{"compound": "Zr2Si", "space_group": "I4/mcm", "system": "As substituting for Si, 1 in 8", "method": "PET-OMAD-S (machine-learned potential)", "substitutional energy [eV]": -0.47}
{"compound": "Na3ScCl6", "space_group": "P21/c", "system": "In substituting for Sc, 1 in 4", "method": "DFT-PBE", "substitutional energy [eV]": 4.12}
{"compound": "Mg4In8Sb3As", "space_group": "Cm", "method": "WC", "atomic volume [Å³/atom]": 25.5}
{"compound": "Ru3Al2Si", "space_group": "P-3m1", "method": "PW91", "formation energy [eV atom⁻¹]": -0.68}
{"compound": "Zn3CdSe4", "space_group": "P-43m", "system": "indium replacing cadmium (In_Cd), 1 in 4", "method": "DFT-PBE", "length of lattice vector a [Å]": 5.887, "average nearest-neighbor distance at the 4-coordinate dopant site [Å]": 2.672, "relative variation of the volume per atom [%]": 1.572}
{"compound": "Ni2Al5", "space_group": "C2/m", "system": "(110) surface, 10.6 Å film", "method": "EAM (force field)", "γ_surf [J/m²]": 1.42}
{"compound": "indium monobismuthide (InBi)", "space_group": "P4/nmm", "system": "(100) slab, 9.8 Å film", "method": "DFT-PBEsol", "workfunction [eV]": 4.06}
{"compound": "Ti2TaNbB8", "space_group": "Pmmm", "method": "DFT-PBE", "D(E) averaged from about 0.4 eV below to about 0.4 eV above EF [states/eV per atom]": 0.250}